DFT results

With HSE12s, we obtain for FePtAl2 in P4/mmm a bulk modulus of 205 GPa.
With r2SCAN+D3(BJ), we obtain for C18H12AgS12 in P-1, no. 2 a density of states within about 0.4 eV of the Fermi level of 0.132 states/eV per atom.
With PET-OMat-S (machine-learned potential), we obtain for Al3 Co1 Mn2 in P4/mmm, no. 123 (+3% biaxial strain in the (001) plane) a volume of 12.7 Å³/atom.
With PBEsol+SOC, we obtain for MnAl in P4/mmm (-1.5% uniaxial strain along [001]) a net magnetic moment of 1.12 μB/atom.
With PBEsol, we obtain for FeNi9Li2 in P4/mmm a reflectance at 589 nm of 71.16 %, a refractive index at 589 nm of 2.232, an extinction coefficient at 589 nm of 4.528, a refractive index at 193 nm of 0.925 and an extinction coefficient at 193 nm of 1.874.
Calculations on Hf1 Mo1 S6 Ta1 in R3, no. 146 with PBEsol+DMFT yield a largest lasting moment of a d shell in the paramagnet of 2.143 μB and a largest instantaneous moment of a d shell of 2.588 μB.
With r2SCAN, we obtain for Al1 Ga4 P5 in I-4m2, no. 119 (at 6 GPa) a change in volume of -5.760 %.
Calculations on Mo2 Ru3 in P3m1, no. 156 with r2SCAN yield a density of states within about 0.2 eV of the Fermi level of 0.884 states/eV per atom.
Calculations on Co1 Ru1 Si3 W1 in Pmm2, no. 25 with MS2 yield a calculated band gap of 0.00 eV.
Calculations on BaMgO2 in P4/nmm with r2SCAN yield a lattice constant a of 3.931 Å, a lattice constant c of 7.791 Å, a density of 5.341 g/cm³ and a mean distance to the nearest neighbour of 2.187 Å.
Calculations on CaBi2S4 in I422 with MACE-MPA-0 (machine-learned potential) yield a volume of 25.7 Å³/atom.
Calculations on Y5CSe4 in I4/m with SevenNet-0 (machine-learned potential) yield a shear modulus (Hill average) of 37.41 GPa, a Young's modulus (Hill average) of 95.87 GPa, a Poisson's ratio (Hill average) of 0.281, a longitudinal speed of sound in a polycrystal of 4.672 km/s, a transverse speed of sound in a polycrystal of 2.578 km/s and an elastic Debye temperature of 301.7 K.
With PET-OMat-S (machine-learned potential), we obtain for BiSb3Te6 in C2 a volume of 33.5 Å³/atom.
Calculations on a 2D sheet of Cd1 Se1 Sn1 Te1 (+1% biaxial strain in its plane) with r2SCAN yield a lowest optical phonon at the zone centre (negative if imaginary) of 17.19 cm⁻¹.
With r2SCAN, we obtain for VGaF3 in Pm-3m a volume of 13.9 Å³/atom.
Calculations on HfZrPt2Pd4 in P4/mmm (+0.8% biaxial strain in the (110) plane) with r2SCAN (remark: doubtful: the average over energy may be far from the value at the Fermi level itself, and can even change the other way) yield a density of states within about 0.2 eV of the Fermi level of 0.264 states/eV per atom.